HSE06 on r²SCAN geometries predicts that an In atom (bonded to 5 O; 3.84 Å from the defect) at interstitial H (charge -1; as a hydroxyl; nearest metals Zn at 2.4 Å, Zn at 2.5 Å, Zn at 2.6 Å, In at 3.3 Å and Ga at 3.4 Å) in low-density amorphous InGaZnO4 (5.53 g/cm³) (remark: such values missed their lab check, which had only other elements; a learned potential made the glass; it may ionize in a larger cell; metals trap two of the electrons, and in HSE06 such forms are almost never as stable as charge +1; includes a lasting rearrangement of the glass) has a quadrupole coupling C_Q of ¹¹⁵In of 287 MHz.